First-principles data

* Ir5AuZn6 (Immm): DFT (r2SCAN) plasma frequency 5.50 eV, rms band velocity at the Fermi level 6.93 ×10⁵ m/s, bulk resistivity × electron mean free path 12.1 ×10⁻¹⁶ Ω m², lowest free-carrier plasma energy 5.02 eV, Drude plasma energy (maximum over directions) 5.93 eV, ρ × λ (best axis) 11.0 ×10⁻¹⁶ Ω m²
* Sc6Si2Bi (Immm): DFT (r2SCAN) avg. Bader vol. (Sc) 16.0 Å³, avg. Bader vol. (Si) 28.6 Å³, avg. Bader vol. (Bi) 41.2 Å³
* La2MgGa (Cmcm): DFT (r2SCAN) incompressibility 48 GPa
* Rb4Sc3USe8 (R-3m): r2SCAN+rVV10 avg. Bader vol. (Rb) 27.5 Å³, avg. Bader vol. (Sc) 11.3 Å³, avg. Bader vol. (U) 21.7 Å³, avg. Bader vol. (Se) 36.0 Å³